orthorhombic YBF (Cmcm) by r²SCAN+rVV10 → least plasma energy over polarisations 1.09 eV, share of sunlight that a flat surface absorbs 58 %, plasmonic quality −ε1/ε2 at 633 nm 0.00, reflectance at 633 nm 43 %, transmittance of daylight through a film 10 nm thick 82 %, contrast of the reflectance between polarisations at 633 nm 70 points
heterogenite (cobalt(III) oxyhydroxide) (R-3m) by r²SCAN+U → calculated band gap 2.7 eV
NaICl4 (P4/mbm) by DFT-r2SCAN → density 2.79 g/cm³, energy above competing phases 32 meV/atom, cohesive energy 2.11 eV/atom
orthorhombic FeNb₃N₃ (Pmma) by DFT-r2SCAN → volume 12 Å³/atom
tetragonal Tl₂MgSe₂ (P-4m2) by r²SCAN+rVV10 → net moment 0.0 μB/atom
cubic Sr₂BiAlO₆ (Fm-3m) by DFT-r2SCAN → volume 13 Å³/atom
trigonal Ca₄Mg₂N₃ (P-3m1) by DFT-r2SCAN → largest atomic moment 0.05 μB, magnetisation 0.00 T, size of the spin polarisation at Fermi level 0.0 %, lead of parallel spins over the best other order -15 meV per magnetic atom
orthorhombic AcNiSn (Pnma) by DFT-r2SCAN → energy of formation -0.5 eV/atom
orthorhombic V₃B₄ (Immm) by DFT-r2SCAN → root-mean-square Fermi velocity 4.51 10⁵ m/s
tetragonal Y₂Mo₁₀Rh₃ (I4/mmm) by DFT-PBEsol → volume 16 Å³/atom
hexagonal ScVNi₃Pt₃ (P6₃/mmc) by DFT-r2SCAN → largest atomic moment 0.90 μB, magnetisation 0.03 T, size of the spin polarisation at Fermi level 83 %, lead of parallel spins over the best other order 14.1 meV per magnetic atom
monoclinic rubidium hexatitanate (C2/m) by r²SCAN, on the structure from r²SCAN, of the electrons alone, at long wavelengths → refractive index in r2SCAN 1.927, birefringence in r2SCAN 0.438
monoclinic Zr₃I₂Br₄ (Cm) by DFT-r2SCAN → mean electron mass 0.70 m_e
monoclinic OsSbP (P2₁/c) by DFT-r2SCAN → volume 18 Å³/atom
hexagonal BiTaS₂ (P6₃/mmc) by DFT-r2SCAN → energy of formation -0.9 eV/atom
tetragonal In₇N (P-4m2) by r²SCAN+rVV10 → density 7.31 g/cm³, cohesive energy 2.89 eV/atom, states at Fermi level 0.33 per eV per atom